First-principles data

Task: estimate the r²SCAN with half a core hole result for an O atom (neighbours Ga at 1.85 Å (which has 4 O), Zn at 1.89 Å (4 O), In at 2.10 Å (5 O)) in amorphous InGaZnO4 of low density (5.53 g/cm³) (defect-free, quenched sample 3, 1 eV broadening, energy scale calibrated to ZnO's measured peak) (remark: not checked against measurements; a learned potential made the glass).
Answer: peak cross-section of the O K-edge absorption (1st of 2 peaks) 0.94 Mb and peak cross-section of the O K-edge absorption (2nd of 2 peaks) 0.94 Mb